First-principles data

Calculations on a sheet of ZnIn2S4 with HSE06 (remark: doubtful) yield an ionization potential (IP) of 4.27 eV. With r2SCAN, we obtain for Rb2CuAuCl6(100) surface (No. 139) (slab thickness = 7.0 Å) an ionization potential (IP) of 6.27 eV. With HLE16, we obtain for a (100) surface slab of Rb2NiH4 (approximately 9 Å thick, indexed in the unit cell of the ordered structure) an ionization potential (IP) of 4.15 eV. Calculations on SrCa4S5(100) surface (No. 12) (slab thickness = 11.6 Å) with HISS yield an ionization potential (IP) of 5.36 eV. With PBEsol, we obtain for MgZn2O3(010) surface (No. 31) (slab thickness = 9.6 Å) an ionization potential (IP) of 5.11 eV. Calculations on the (110) surface of CdZnTe2 (Pmc21) (3.8 Å film) with PBEsol+D3(BJ) yield an ionization potential (IP) of 5.46 eV. Calculations on GeTe2(110) surface (No. 122) (slab thickness = 20.5 Å) with LDA yield an ionization potential (IP) of 5.00 eV. With vdW-DF2, we obtain for BaVSn2F8(010) surface (No. 2) (slab thickness = 11.0 Å) an ionization potential (IP) of 2.89 eV. Calculations on Al5P3Sb2(100) surface (No. 44) (slab thickness = 8.1 Å) with r2SCAN yield an ionization potential (IP) of 5.60 eV. With HSE06, we obtain for CdGa4Bi4S(010) surface (No. 160) (slab thickness = 8.9 Å) an ionization potential (IP) of 4.61 eV. Calculations on the (100) surface of InTaO4 (Cmmm) (16.9 Å film) with PBEsol yield an ionization potential (IP) of 6.76 eV. Calculations on SrI2(010) surface (No. 61) (slab thickness = 22.7 Å) with PBEsol+D3(BJ) yield an ionization potential (IP) of 6.27 eV. With r2SCAN+rVV10, we obtain for a two-dimensional (2D) nanosheet of SiBiTe3 (No. 162) (number of layers: 1) an ionization potential (IP) of 5.52 eV. Calculations on the (10-10) surface of MgCd2Zn3S6 (P31m) (17.6 Å film) with MGGAC yield an ionization potential (IP) of 6.72 eV. With HSE06@PBE, we obtain for Na4HgP2(11-20) surface (No. 166) (slab thickness = 12.4 Å) an ionization potential (IP) of 3.98 eV. Calculations on a (010) surface slab of BaZnP (thickness: approx. 12 Å, indexing: ordered cell, substitution: Cd for outermost Zn) with HSEsol yield an ionization potential (IP) of 3.17 eV. Calculations on Ge3O4(010) surface (No. 55) (slab thickness = 12.5 Å) with r2SCAN yield an ionization potential (IP) of 5.96 eV. With PBEsol, we obtain for the (010) surface of SrSn2Te3 (C2/m) (20.5 Å film) an ionization potential (IP) of 4.90 eV. Calculations on AgSbS2(100) surface (No. 62) (slab thickness = 12.3 Å) with r2SCAN yield an ionization potential (IP) of 5.68 eV. With r2SCAN, we obtain for the (100) surface of Ba4AsBr5 (Immm) (4.9 Å film) an ionization potential (IP) of 3.83 eV. With HISS+SOC, we obtain for B3PAsSb(010) surface (No. 8) (slab thickness = 8.5 Å) an ionization potential (IP) of 5.97 eV. With rev-vdW-DF2, we obtain for AuAlS2(001) surface (No. 15) (slab thickness = 11.7 Å) an ionization potential (IP) of 5.88 eV. Calculations on the (10-10) surface of Ba3Se2Po (P-3m1) (16.4 Å film) with HSE06 yield an ionization potential (IP) of 4.31 eV. With HSE06, we obtain for KRhF6(11-20) surface (No. 166) (slab thickness = 3.8 Å) (remark: doubtful: this k-mesh is coarse for a metal) an ionization potential (IP) of 9.57 eV.